PBEsol predicts that neutral antisite Sb on the Ni sublattice (site 2 of 3) in Ca₂Ni₄InSb₃ in P-4m2, No. 115 (30-atom cell, from the pure elements) has an E_form of 1.83 eV.
r2SCAN predicts that L21 TaNi₂Al (110) (6.3 Å film) has an E_vac − E_F of 4.46 eV.
HSE06 gives a neutral Pd vacancy defect in YPdGa₂Al₄ in P4/mmm, No. 123 (32-atom cell, from the pure elements) (remark: doubtful: it includes the strain energy of another functional's geometry) an E_form of 3.52 eV.
PET-OMat-S (machine-learned potential) gives LiC₆ (10-10) in P6/mmm, No. 191 (3.7 Å film) a γ_surf of 3.63 J m-2.
PBEsol gives substitutional Te on the Ta site in fergusonite YTaO₄ in C2/c, No. 15 (1 in 4) a substitution energy of 7.53 eV.
r2SCAN predicts that Y₆Zn₅Al in Cmmm, No. 65 has a formation energy from the elements of -0.42 eV/atom.
HSE06 predicts that N substituting for C (site 2 of 2) in HfNb4C3 in P63/mmc (16.7% N) has an average DOS within approximately ±0.4 eV of the Fermi level of 0.422 states/eV per atom.
PBEsol predicts that CaLa₂Ru in C2/m, No. 12 has an average DOS within approximately ±0.2 eV of the Fermi level of 0.756 states/eV per atom, a Hill shear modulus of 14.20 GPa, a Hill-averaged Young's modulus of 36.76 GPa, a Hill-averaged Poisson ratio of 0.294, a polycrystalline P-wave velocity of 2.906 km/s and a polycrystalline transverse sound velocity of 1.570 km/s.
PBEsol predicts that substitutional Fe on the Ag site (3-fold site) in Ag₅Pb₂O₆ in P-31m, No. 162 (1 in 10) has a substitution energy of -1.06 eV.
PBEsol predicts that neutral antisite Cu on the vanadium sublattice in V₂CuAl in P4/mmm, No. 123 (32-atom cell, from the pure elements) has an E_form of 0.62 eV.
PBEsol predicts that substitutional Zn on the Ti site in A15 Ti₃Ir (8.33% Zn) has an average DOS within approximately ±0.4 eV of the Fermi level of 1.150 states/eV per atom.
HSE06 predicts that Ti₄N₅ in I4/m, No. 87 has an average DOS within approximately ±0.4 eV of the Fermi level of 0.195 states/eV per atom.